First-principles data

Compound  Space group  Case  experiment  Method  Remark  Result
A15 Cr  -  Sc at a substitutional site (ScCr) (12-fold site), 1/32 substitution  -  mBEEF  -  DOS near E$_F$ (about ±0.4 eV) 0.823 states/eV per atom
ordered HfS$_{1.5}$Se$_{0.5}$  #164  2D form, 2 layers thick  -  r²SCAN+D3(BJ)  -  energy of cleavage 0.34 J m-2
β-Ga$_2$O$_3$  -  Be incorporated on the Ga sublattice (BeGa) (4-fold site), 1/16 substitution  undoped Ga2O3 (monoclinic, C2/m): band gap 4.9 eV  r²SCAN0  doubtful  calculated largest gap near E$_F$ 3.749 eV
GaAl5Sb6  R3  neutral Al vacancy (site 1 of 3), 48-atom cell, from the pure elements  -  HSE06  doubtful: it includes the strain energy of another functional's geometry  defect formation enthalpy ΔH$_f$ 3.48 eV